First-principles data

| compound | case | functional | remark | reactive adsorption energy relative to the gas-phase molecule (negative = exothermic) [eV] |
|---|---|---|---|---|
| AsH3 adsorbed on fluorinated bixbyite In2O3(111), with 3.4 bridging F per nm² | coverage 0.56 per nm², reacted: split into AsH2 (on O) and H (on O), 1 As-H bond opened | rev-vdW-DF2//r²SCAN+rVV10 | not checked against measurements; electrons probably enter the slab's conduction band, so it's sensitive to the cell and method; other products may be lower | -1.04 |